CaF2 [Fm-3m, #225], substitutional O impurity at the F site complexed with a H interstitial defect, most stable configuration of each charge state | DFT (r2SCAN) (remark: the pair may not be bound; not checked against measurements) | relaxation volume for q = +2, EF at the VBM 16.3 Å³ | relaxation volume for q = +2, EF at the CBM 37.9 Å³ | lowest (most negative or least positive) strain derivative of the formation energy among defect orientations, (001) biaxial tension, charge state +2, Fermi level at the valence band maximum -150 meV/% | maximum dE_f/dε over defect orientations for biaxial tensile strain in the (001) plane, q = +2, EF at the VBM -113 meV/% | minimum ∂E_form/∂ε over orientations, uniaxial tension along [110] with lateral relaxation, charge state +2, Fermi level at Ev -54 meV/% | upper limit over orientations of the formation energy vs. tensile strain slope, uniaxial stress along [110], charge +2, Fermi energy at the valence band edge -25 meV/%
hydroxylated (101) surface of α-cristobalite SiO2, 4.9 OH nm⁻², all single silanols, reaction Zn-O-H* + Hf(NMe2)4 → Zn-O-Hf(NMe2)3* + HNMe2 (next cycle's ligand exchange; following O-H* + ZnMe2 → O-ZnMe* + CH4 and then O-ZnMe* + H2O → O-Zn(OH)* + CH4; the grafted Zn is bonded to one O and one OH of the surface), periodic surface cell, 1.63 nm² | transition-state theory on ωB97M-V//r²SCAN+rVV10 (remark: r2SCAN+rVV10 missed its lab check on barriers; a barrierless path may exist; a lower path may exist; the products lie above the transition state) | log10 of the rate constant in s⁻¹ from the adsorbed state at 100 °C 6.7 | log10 of the rate constant in s⁻¹ from the adsorbed state at 200 °C 8.1 | log10 of the rate constant in s⁻¹ from the adsorbed state at 300 °C 8.9 | log10 of the rate constant in s⁻¹ from the adsorbed state at 400 °C 9.5
an isolated pair of neutral Sr and Au atoms, lowest electronic state found, relative to the separate atoms | scalar-relativistic LDA (remark: not checked against measurements) | interaction energy at a separation of 0.8 Å 656.4 eV | interaction energy at a separation of 0.9 Å 399.3 eV | interaction energy at a separation of 1 Å 246.5 eV | interaction energy at a separation of 1.1 Å 154.8 eV | interaction energy at a separation of 1.2 Å 98.53 eV | interaction energy at a separation of 1.3 Å 63.11 eV
hydroxylated monoclinic ZrO2(-111) surface with a bridging OH density of 4.5 nm⁻², reaction O-H* + Hf(NMe2)4 → O-Hf(NMe2)3* + HNMe2 (first ligand exchange), periodic surface cell, 1.33 nm² | transition-state theory on ωB97M-V//r²SCAN+rVV10 (remark: r2SCAN+rVV10 missed its lab check on barriers) | log10 of the rate constant in s⁻¹ from the adsorbed state at 100 °C 9.1 | log10 of the rate constant in s⁻¹ from the adsorbed state at 200 °C 10.0 | log10 of the rate constant in s⁻¹ from the adsorbed state at 300 °C 10.5 | log10 of the rate constant in s⁻¹ from the adsorbed state at 400 °C 10.9